KW$_{3}$S$_{3}$ [P6$_{3}$/m, #176] by r2SCAN → formation energy from the elements -0.72 eV/atom